DFT results

* gaseous NbI⁻, sextet, anion of: niobium monoiodide: PBE0-D3(BJ)//ωB97X-D3(BJ) (remark: a ground state's spin is unsure) electronic energy difference E(quartet) − E(sextet) 0.51 eV
* gaseous WClBr⁻, sextet, anion of: bromochlorotungsten: r2SCAN-D4//ωB97X-D3(BJ) (remark: a ground state's spin is unsure; the ion may have a lower form) electronic energy difference E(quartet) − E(sextet) 0.52 eV